{"formula": "PdAuBaGe2", "sg": "I-4m2", "xc": "SevenNet-0 (machine-learned potential)", "volume [Å³/atom]": 22.7}
{"formula": "Co4Ir2MoTi", "sg": "Amm2", "xc": "SevenNet-0 (machine-learned potential)", "volume [Å³/atom]": 12.7}